Calculated properties

| Crystal | Space group | System | Functional | Remark | Result |
|---|---|---|---|---|---|
| Sr2AgGa3 | Fmmm | Zn substituting for Ga (site 1 of 2), 1 in 18 | DFT (r2SCAN) | - | DOS near EF (about ±0.4 eV) 0.555 states/eV per atom |
| Rh6In3B2Sn2 | P-62m | neutral In-on-Rh antisite, 26-atom cell | HSEsol | - | DOS near EF (about ±0.4 eV) 0.228 states/eV per atom |
| Zn8SeTe7 | P3m1 | point defect V_{Zn}^{0} (site 3 of 8), periodic cell with 48 atoms | DFT (PBEsol) | doubtful | computed max. energy gap near EF 0.650 eV |
| Sc2YS3 | P-3m1 | - | DFT (LDA) | - | DOS near EF (about ±0.2 eV) 0.483 states/eV per atom |